{"compound": "Ca2AuCu3Ge4", "space_group": "P-4m2, No. 115", "system": "point defect Au_Ge^{0} (site 1 of 3), 30-site supercell", "method": "HSEsol", "density of states N(E) averaged over approximately EF ± 0.4 eV [states/eV per atom]": 0.321}